According to r2SCAN, KNaLi₆Pb₂O₈ [P1] has a mean distance from Na to its nearest neighbour of 2.454 Å.